Simulation summary

We ran SevenNet-0 (machine-learned potential) on ZrTiNbN3 (C2/c) and found that its min. optical phonon freq. at Γ (imag. as negative) is 51.47 cm⁻¹.